Calculated properties

## BiSc₂Te (R3̄m, no. 166), (112̄0) slab, 4.2 Å film
LDA results
density of states within about 0.2 eV of the Fermi level: 0.861 states/eV per atom

## ZnTaTi₂ (P4/mmm, no. 123)
r2SCAN results
density of states within about 0.2 eV of the Fermi level: 1.262 states/eV per atom
mean Fermi velocity: 2.876 10⁵ m/s